Simulation summary

| formula | system | theory | remark | decadic logarithm of the rate per available site in 1/s, from the gas phase over the barrier, at 1 Torr and 100 °C | decadic logarithm of the rate per available site in 1/s, from the gas phase over the barrier, at 1 Torr and 200 °C | decadic logarithm of the rate per available site in 1/s, from the gas phase over the barrier, at 1 Torr and 300 °C | decadic logarithm of the rate per available site in 1/s, from the gas phase over the barrier, at 1 Torr and 400 °C | log10 k_ads→TS (k in s⁻¹) at 100 °C | log10 k_ads→TS (k in s⁻¹) at 200 °C |
|---|---|---|---|---|---|---|---|---|---|
| α-cristobalite SiO2(101) with 4.9 single silanols per nm² | reaction O-Ni(dmap)* + H2O → O-Ni(OH)* + Hdmap (co-reactant's ligand exchange; following O-H* + Ni(dmap)2 → O-Ni(dmap)* + Hdmap; the grafted Ni is bonded to one O of the surface; dmap = 1-dimethylamino-2-propoxo), 1.63 nm² cell | transition-state theory on RPBE//r²SCAN+rVV10 | r2SCAN+rVV10 missed its lab check on barriers; a higher saddle may lie on the way; the products lie above the transition state; the reference surface isn't in its lowest form; the reference surface relaxed to a lower form | -2.3 | -1.4 | -0.9 | -0.5 | 5.2 | 6.8 |